Computed values

tetragonal ScGaO<sub>3</sub> in #140 by DFT (PBEsol) -> calculated E<sub>g</sub> (direct) 2.681 eV